When N on O's site next to Si on Al's site in α-Al2O3 (space group R-3c) (charge -1, spin 1/2, about C1 symmetry) is calculated with PBEsol on HSE06 geometries (remark: this charge is never the stable one), the summed spin population Σρ(Al) is 0.07 electrons, the summed spin population Σρ(N) is 0.04 electrons, the summed spin population Σρ(O) is 0.42 electrons and the summed spin population Σρ(Si) is 0.47 electrons.